DFT results

crystal, symmetry, theory, result
rhombohedral (PBr3)(P4O9), R3m, r2SCAN+D4, density 2.54 g/cm³; energy above competing phases 67 meV/atom
hexagonal BaPb2Cl6, P-6, r2SCAN+rVV10, density 5.40 g/cm³; energy above competing phases 14 meV/atom; cohesive energy 3.78 eV/atom
hexagonal Hf3Re3Si2C, P-62m, DFT (r2SCAN), density 14.69 g/cm³; energy above competing phases 248 meV/atom; cohesive energy 7.07 eV/atom; states at Fermi level 0.34 per eV per atom
Ba2YReO6, Fm-3m, DFT (r2SCAN), density 7.29 g/cm³; energy above competing phases -24 meV/atom; cohesive energy 6.20 eV/atom; states at Fermi level 0.42 per eV per atom